DFT results

When the (11-24) surface plane of AgAs2CuSr2 (P-6m2, no. 187) (AgAs2CuSr2 termination above AgAs2CuSr2, from the bulk band edges) is calculated with r²SCAN, the electron affinity χ is 2.8 eV.

We ran r²SCAN on the (100) surface plane of double perovskite Ba2BiO6Y (Fm-3m, no. 225) (Ba2O2 termination above YBiO4, from the bulk band edges) and found that its IP is 4.6 eV.

When GeP2S6 (R3, no. 146) is calculated with r²SCAN+rVV10, the strain ε of the layer when freed from the bulk is 0.2 %, the bulk interlayer spacing is 6.38 angstrom and the nearest atom-pair distance across the interlayer gap is 3.70 angstrom.

We ran r²SCAN on the (010) surface plane of AuCa2N (Cmcm, no. 63) (Au termination above Ca) and found that its directionally averaged tensile surface stress is 0.6 N/m.

When the (110) surface of Ga4GeSb2Te (I-42m) (ending in half a plane of Sb over Ga, from the bulk band edges) is calculated with HSE06, the IP is 5.2 eV.

When the (10-11) surface plane of ordered Ba0.5Sr0.5Te0.5Se0.5 (R3m, no. 160) (half a plane of Te termination above Ba and, on the other side, half a plane of Te termination above Sr) is calculated with r²SCAN+rVV10, the mean specific surface energy is 0.73 J m⁻², the energy of occupied surface states above the valence band maximum is 0.37 eV and the average isotropic surface stress (positive = tensile) is 0.2 N/m.

We ran r²SCAN on a self-trapped hole in Sm2CoScO6 (P21/c) and found that its polaron binding energy is 0.42 eV, its Et − Ev is 1.04 eV, its lattice distortion energy is 0.62 eV and its hopping barrier is 0.14 eV.

When antisite sodium on the thulium sublattice (Na_Tm) in InNa3Se6Tm2 (C2/m, no. 12) is calculated with r²SCAN+rVV10 with HSE06 band edges, the ZPL (e⁻ capture at q = -1) is 1.50 eV.

When the (010) surface plane of CsHO8P2Zn2 (Cmce, no. 64) (half a plane of CsH termination above O) is calculated with r²SCAN, the surface energy γ is 0.4 J m⁻².

When the (10-11) surface plane of Co3Ta (R-3m, no. 166) (2 Co termination above Co) is calculated with r²SCAN, the E_vac − EF is 4.5 eV.

When the (010) surface plane of ordered Ga0.2Al0.8P (Imm2, no. 44) (AlP termination above AlP, AlP and AlP, from the bulk band edges) is calculated with HSE06, the electron affinity χ is 3.8 eV.

When Sb on Sn's site in NaSn2(PO4)3 (R-3c) is calculated with HSE06, the (-1/+1) defect level above the top of the valence band is 3.49 eV and the (-1/+1) defect level below the bottom of the conduction band is 1.87 eV.